First-principles data

Formula  Space group  System  Functional  Surface energy per unit area [J m⁻²]
YPb2TaO6(010)  Amm2  9.3 Å thick  SevenNet-l3i5+D3(BJ) (machine-learned potential)  0.91
CdZnS2(11-20)  P3m1  7.9 Å thick  GGA-PBEsol  0.36